First-principles data

With transition-state theory on HSE06-D3(BJ)//r2SCAN+rVV10, we obtain for triethylaluminium adsorbed on a full inhibitor layer of (dimethylamino)trimethylsilane (bound by SiMe3(NMe2) + H* → SiC3H9* + C2H7N; 2.8 per nm²) on amorphous SiO2 surface bearing 4.1 OH groups per nm² (cell footprint 1.45 nm², gas pressure set to 10 Pa) (remark: not checked against measurements; one patch of a glass that a learned potential made; the slab has a lower form; with estimated vibrations) a log10 of the equilibrium fractional coverage by the intact molecule, ignoring reactions (250 °C) of -7.0. Calculations on tricarbonyl(trimethylenemethane)ruthenium adsorbed on a full inhibitor layer of dichlorodimethylsilane (bound by SiMe2Cl2 + H* → SiC2H6Cl* + HCl; 2.6 per nm²), less one molecule per cell, on amorphous Si3N4 surface with 4.3 NH2 nm⁻² and 4.3 NH nm⁻² (cell footprint 1.16 nm², gas pressure set to 10 Pa) with transition-state theory on optB88-vdW//r2SCAN+rVV10 (remark: not checked against measurements; one patch of a glass that a learned potential made; the slab has a lower form; with estimated vibrations) yield a log10 of the equilibrium fractional coverage by the intact molecule, ignoring reactions (250 °C) of -6.8. With transition-state theory on rev-vdW-DF2//r2SCAN+rVV10, we obtain for tetrakis(tert-butoxo)hafnium adsorbed on a full inhibitor layer of butylphosphonic acid (bound by BuPO3H2 → PC4H10O3* + ½ H2; 5.7 per nm²) on bare (0001) face of ruthenium (cell footprint 1.57 nm², gas pressure set to 10 Pa) (remark: not checked against measurements; the reference layer relaxed to a lower form; with estimated vibrations) a log10 of the equilibrium fractional coverage by the intact molecule, ignoring reactions (250 °C) of -10.4.